First-principles data

According to r²SCAN, Ga on Al's site at the Sb core of the 90° Shockley partial in AlSb (space group F-43m) (Burgers vector 1/6⟨112⟩, line along ⟨110⟩, glide plane (111), core structure: glide set, with the double-period reconstruction, one defect per 17.5 Å of line) has a distance from Ga to its nearest atom (in the bulk, charge 0) of 2.67 Å, a Löwdin charge of Ga (in the bulk, charge 0) of -0.16 e and a relaxation volume (in the bulk, charge 0) of -1.2 Å³.

According to r²SCAN, Ga on P's site at the In core of the 90° Shockley partial in cubic indium phosphide (space group F-43m) (Burgers vector 1/6⟨112⟩, line along ⟨110⟩, glide plane (111), core structure: glide set, with the double-period reconstruction, one defect per 16.7 Å of line) has a distance from Ga to its nearest atom (at the core, charge +2) of 2.55 Å, a Löwdin charge of Ga (at the core, charge +2) of -0.48 e, a distance of its best site from the core's centre (charge +2) of 0.3 Å and an excess Voronoi volume of its best site in the clean core (charge +2) of 0.9 %.